hexagonal Ga3Pd2RhMg3 in #189, Sn-for-Mg substitution, sublattice concentration 1/9 / HSE06 hybrid DFT / energy of substitution: 0.3 eV